Simulation summary

## CrAgGeSe3 (Cmcm)
HSE06 hybrid DFT results
computed minimum direct band gap: 1.57 eV

## CrCuO3 (C2/m)
HSE06 hybrid DFT results
computed minimum direct band gap: 0.68 eV

## Cm5Re2O12 (C2/m)
r2SCAN meta-GGA results
computed minimum direct band gap: 0.31 eV

## Al9Si2O19B (Cm)
HSE06 hybrid DFT results
computed minimum direct band gap: 6.92 eV
computed band gap with SOC: 6.80 eV

## CsRb2AlBi2 (Ibam)
HSE06 hybrid DFT results
computed minimum direct band gap: 0.58 eV
computed band gap with SOC: 0.29 eV
computed smallest direct gap including spin–orbit coupling (SOC): 0.29 eV

## Ni2GeSe4 (Pnma)
HSE06 hybrid DFT results
computed minimum direct band gap: 1.79 eV

## C10H12N2NiO6S2 (P-1)
r2SCAN+rVV10 results
computed minimum direct band gap: 2.61 eV

## BiMg2O6As (Cmcm)
HSE06 hybrid DFT results
computed minimum direct band gap: 4.85 eV
computed band gap with SOC: 4.45 eV
computed smallest direct gap including spin–orbit coupling (SOC): 4.45 eV

## C2H5KN3O3PS2 (P-1)
HSE06 hybrid DFT results
computed minimum direct band gap: 4.79 eV
computed band gap with SOC: 4.70 eV

## MoTaHfO6 (P-31c)
HSE06 hybrid DFT results
computed minimum direct band gap: 3.09 eV

## EuK3F7 (Cm)
HSE06 hybrid DFT results
computed minimum direct band gap: 1.22 eV

## ScMgCsF6 (Imma)
HSE06 hybrid DFT results
computed minimum direct band gap: 8.70 eV
computed band gap with SOC: 8.57 eV